Computed values

When a neutral tungsten vacancy (V_{W}) (site 2 of 2) in W3MoSe8 (space group P-6m2) (36-atom cell) is calculated with rev-vdW-DF2, the computed gap between filled and empty levels is 0.000 eV.

We ran DFT (PBE) on a neutral indium vacancy (V_{In}) (next to 1 As and 3 P) in In2Ga2AsP3 (space group R3m) (32-atom cell) (remark: doubtful: the moment doesn't fit the electron count, so bands are partly filled on this k-mesh) and found that its computed gap between filled and empty levels is 0.000 eV.

When Bi substituting for Si (site 1 of 3) in SnGe2Si3N8 (space group Pm) (1 in 6) is calculated with DFT (r2SCAN), the computed gap between filled and empty levels is 0.000 eV.

We ran hybrid DFT (HSE06) on an iron atom occupying a zinc lattice site (Fe_{Zn}) (site 2 of 3) in MgZn3O4 (space group P3m1) (1 in 12) and found that its computed gap between filled and empty levels is 0.000 eV, its net spin moment of the cell is 4.003 μB and its largest spin moment on one atom is 3.590 μB.

We ran PBE+D3(BJ) on a neutral gallium vacancy (V_{Ga}) in In2GaAs3 (space group I-4m2) (30-atom cell) and found that its computed gap between filled and empty levels is 0.000 eV.

We ran hybrid DFT (HSE06) on a gallium atom occupying a tungsten lattice site (Ga_{W}) in a sheet of WMoS4 (16.7% Ga) and found that its computed gap between filled and empty levels is 0.854 eV and its largest spin moment on one atom is 0.509 μB.

When an antimony atom occupying a tellurium lattice site (Sb_{Te}) (site 1 of 4) in W3MoSe4Te4 (space group Cm) (25% Sb) is calculated with rVV10, the computed gap between filled and empty levels is 0.000 eV.

We ran AM05 on beta-molybdenum disilicide (space group P6_222) and found that its computed gap between filled and empty levels is 0.035 eV.

We ran PBE+D3(BJ) on an arsenic atom occupying a tellurium lattice site (As_{Te}) (site 1 of 5) in BiSb3SeTe5 (space group Cm) (1 in 15) and found that its computed gap between filled and empty levels is 0.000 eV.

When Al substituting for Pb (site 1 of 3) in Pb5SeTe4 (space group R-3m) (20% Al) is calculated with LAK, the computed gap between filled and empty levels is 0.000 eV.

When a neutral tellurium vacancy (V_{Te}) (site 2 of 5) in BiSb3STe5 (space group Cm) (30-atom cell) is calculated with PBE+D3, the computed gap between filled and empty levels is 0.140 eV.

We ran DFT (PBE) on a neutral gallium-on-sulfur antisite defect (Ga_{S}) in CuGaSSe (space group I2_12_12_1) (32-atom cell) and found that its computed gap between filled and empty levels is 0.000 eV.

We ran DFT (PBE) on Se substituting for F in rutile NiF2 (space group P42/mnm) (under -0.8% of biaxial strain in the (001) plane, 1 in 16) and found that its computed gap between filled and empty levels is 0.234 eV.

We ran revPBE on Ga substituting for Zn (site 3 of 4) in MgZn4O5 (space group R3m) (25% Ga) and found that its computed gap between filled and empty levels is 0.000 eV.

We ran DFT (PBE) on a phosphorus atom occupying a sulfur lattice site (P_{S}) in WMoS2Te2 (space group P-6m2) (under -1.6% of biaxial strain in the (0001) plane (on the ordered crystal's own axes), 1 in 8) and found that its computed gap between filled and empty levels is 0.000 eV.

When antimony on a lattice site (Sb_{Se}) in trigonal selenium (5.56% Sb) is calculated with PBE+D3(BJ), the computed gap between filled and empty levels is 0.000 eV.